Computed values

At the r2SCAN+rVV10 level, wurtzite MgTe (P63mc) shows a calculated E_g^dir of 3.15 eV. When it is measured, the band gap is 3.49 eV (β, wurtzite, direct).
At the optB86b-vdW level, SrCu2O2 (I41/amd) shows a ΔH_f of -1.51 eV/atom.
According to DFT-r2SCAN, the (11-20) face of O11SrTa4 (P6_322) has an E_vac − E_VBM of 7.07 eV.
At the DFT-r2SCAN level, Co5Ni7 (Cmmm) shows a theoretical density of 9.24 g/cm³, a ΔE vs. competing phases of 19 meV per atom, a cohesive energy per atom of 4.66 eV/atom and a density of states at the Fermi level of 0.79 per eV per atom.
At the DFT-HSE06 level, O16TcTi7 (P2_1/m) shows a calculated band-gap energy of 2.31 eV.
At the DFT-r2SCAN level, Lu3MoSb2Y3 (P-62m) shows a calculated band-gap energy of 0.00 eV.
According to a search for surface states (r2SCAN+rVV10), In2S3SeTl2 (C2/c) has a calculated energy range of the band gap covered by surface states of 0.00 eV, a calculated intrusion of filled surface bands into the bulk gap of 0.00 eV and a calculated extent of unoccupied surface states into the band gap of 0.00 eV.
At the r2SCAN+rVV10 level, AgRb2Se4V (Fddd) shows a modulus of rigidity of 8 GPa and a modulus of elasticity in tension of 22 GPa.
According to r2SCAN+D4, SeTa (R-3m) has a volume per atom of 21.3 A^3/atom.
At the DFT-r2SCAN level, CoNi (Pmma) shows a modulus of rigidity of 95 GPa and a modulus of elasticity in tension of 250 GPa. Experiment gives CoNi (fcc, Fm-3m) a shear modulus of 69.6 GPa and a Young's modulus of 183.4 GPa (tensile test).
According to DFT-r2SCAN, the (110) face of ordered In0.4Al0.6P (Cmc2_1) has a surface formation energy of 0.81 J/m2.
At the DFT-r2SCAN level, Au3CuPa2 (Fmmm) shows a theoretical density of 15.38 g/cm³, a ΔE vs. competing phases of 12 meV per atom, a cohesive energy per atom of 4.95 eV/atom and a density of states at the Fermi level of 0.38 per eV per atom.